Calculated properties

At the DFT-PBEsol level, the (110) ordered Ta<sub>0.5</sub>Nb<sub>0.5</sub>W<sub>0.5</sub>Mo<sub>0.5</sub> surface (F-43m) (4.5 Å thick film) shows a surface formation energy of 3.01 J/m^2.
According to DFT-r2SCAN, the (010) surface of Ba3MgGe2 (Ibam) (7.7 Å film) has a surface formation energy of 0.43 J/m^2.
At the PET-OMAD-S (machine-learned potential) level, the (110) surface of zinc-blende AlAs (F-43m) (12.1 Å film) shows a surface formation energy of 0.78 J/m^2.
According to r2SCAN+rVV10, the (110) CsNaMgO<sub>2</sub> surface (C2/c) (10.0 Å thick film) (remark: doubtful: it includes the strain energy of another functional's geometry) has a surface formation energy of 0.60 J/m^2.
At the DFT-HSE06 level, the (110) surface of Ti4Ru5Sn (P4/mmm) (6.5 Å film) (remark: doubtful: it includes the strain energy of another functional's geometry) shows a surface formation energy of 2.58 J/m^2.
At the DFT-r2SCAN level, the (001) CoNi<sub>2</sub>Se<sub>4</sub> surface (C2/m) (15.9 Å thick film) shows a surface formation energy of 1.00 J/m^2.
According to DFT-PBEsol, the (010) monoclinic scandium oxide fluoride surface (7.7 Å thick film) has a surface formation energy of 2.07 J/m^2.
At the optPBE-vdW level, the (100) Ga<sub>5</sub>NPAs<sub>3</sub> surface (Imm2) (7.6 Å thick film) (remark: doubtful: it includes the strain energy of another functional's geometry) shows a surface formation energy of 0.65 J/m^2.
At the DFT-PBEsol level, the (10-11) RuCo<sub>6</sub> surface (R-3) (12.4 Å thick film) shows a surface formation energy of 3.02 J/m^2.
According to MACE-MPA-0 (machine-learned potential), the (010) Ca<sub>2</sub>HfPbO<sub>6</sub> surface (P2<sub>1</sub>/c) (11.6 Å thick film) has a surface formation energy of 1.05 J/m^2.
According to MACE-MPA-0 (machine-learned potential), the (001) Na<sub>3</sub>Ca<sub>2</sub>BiO<sub>6</sub> surface (Fddd) (10.0 Å thick film) has a surface formation energy of 0.87 J/m^2.
At the DFT-HSE06 level, the (10-10) TiPd<sub>2</sub>In surface (P6<sub>3</sub>/mmc) (11.4 Å thick film) (remark: doubtful: it includes the strain energy of another functional's geometry) shows a surface formation energy of 1.76 J/m^2.
At the DFT (LDA) level, the (100) Sn<sub>3</sub>TeSe<sub>3</sub> surface (P2<sub>1</sub>/m) (8.8 Å thick film) shows a surface formation energy of 0.22 J/m^2.
At the PET-OMAD-S (machine-learned potential) level, the (010) In<sub>2</sub>AlBSb<sub>4</sub> surface (Cm) (6.4 Å thick film) shows a surface formation energy of 0.41 J/m^2.
At the HISS level, the (110) Ru<sub>4</sub>PdSi<sub>5</sub> surface (P4/mmm) (6.2 Å thick film) (remark: doubtful: it includes the strain energy of another functional's geometry) shows a surface formation energy of 1.69 J/m^2.
At the MACE-MPA-0 (machine-learned potential) level, the (100) ZrGa<sub>2</sub>Al surface (I-4m2) (5.8 Å thick film) shows a surface formation energy of 1.52 J/m^2.